hexagonal GaFe3Si2 (space group #191), under biaxial strain of -1.6% in the (0001) plane; DFT-PBEsol; net magnetic moment μ 0.00 μ_B/atom
tetragonal PtLa2CaN (space group #123); WC; electronic density of states near the Fermi level (within about 0.2 eV) 0.882 states/eV per atom
CdCN2 (space group I-42d), +1.5% biaxial strain in the (100) plane, other dimensions held; GLLB-SC; calculated electronic band gap 4.47 eV
rhombohedral Ge3ScGaTe6 (space group #160); DFT (LDA); atomic volume 26.5 Å3/atom
Eu2NiPdZn2Al4 (space group Amm2); PBEsol+U; calculated electronic band gap 0.00 eV
wurtzite ZnS, +1.2% strain applied along the [11-20] axis; M06-SX; calculated lowest direct band-gap energy E_dir 3.535 eV [lab value: unstrained ZnS (2H, P63mc): band gap = 3.91 eV (2 K, gap at Gamma)]
tetragonal Al2PAs (space group #115), (110) plane strained biaxially by -3%, remaining dimensions unchanged; DFT-HSE06; calculated electronic band gap 1.92 eV
rhombohedral InCa2KBr6 (space group #146); r2SCAN+SOC; hole effective mass m_h* harmonically averaged over directions 3.517 mₑ